the reaction Mo((CH3)3CN)2(N(CH3)2)2* → Mo((CH3)3CN)2(N(CH3)2)* + N(CH3)2* on Mo(110) precovered with 3.4 C2H5 per nm², 1.75 nm² cell by harmonic transition-state theory on optB88-vdW//rev-vdW-DF2 (remark: the same calculation in rev-vdW-DF2 missed its lab check on clean surfaces' barriers; the barrier may be too high, as the path starts above the reactants' lowest state; may be too fast, as any rise to the separated fragments isn't counted) → log10 of the reactive sticking coefficient at 300 °C, neglecting site blocking by the layer 0.0
reaction Ru(PhEt)(chd)* → Ru(cyclo[C(CHCH3)CHCHCHCHCH])(chd)* + H* on Ru(0001) precovered with 7.5 O per nm², 1.59 nm² cell, PhEt: ethylbenzene, chd: 1,3-cyclohexadiene by harmonic transition-state theory on r2SCAN+rVV10//rev-vdW-DF2 (remark: the same calculation in rev-vdW-DF2 missed its lab check on clean surfaces' barriers; any barrier to entering the layer is left out; may be too fast, as any rise to the separated fragments isn't counted) → log10 of the reactive sticking coefficient at 300 °C, neglecting site blocking by the layer 0.0
reaction AlH3(N(CH3)3)* → AlH3* + N(CH3)3* on Ir(111) precovered with 11.6 F per nm², 1.03 nm² of surface per periodic cell by harmonic transition-state theory on optB88-vdW//rev-vdW-DF2 (remark: the same calculation in rev-vdW-DF2 missed its lab check on clean surfaces' barriers; only an estimate, as no saddle converged; may be too fast, as any rise to the separated fragments isn't counted) → log10 of the reactive sticking coefficient at 300 °C, neglecting site blocking by the layer 0.0
reaction Rh(acac)3* → Rh(CH3C(O)CHC(CH2)O)(acac)2* + H* on Rh(111) precovered with 5.1 H per nm², 1.57 nm² cell, acac: acetylacetonate by harmonic transition-state theory on optB88-vdW//rev-vdW-DF2 (remark: the same calculation in rev-vdW-DF2 missed its lab check on clean surfaces' barriers; any barrier to entering the layer is left out; may be too fast, as any rise to the separated fragments isn't counted) → log10 of the reactive sticking coefficient at 300 °C, neglecting site blocking by the layer 0.0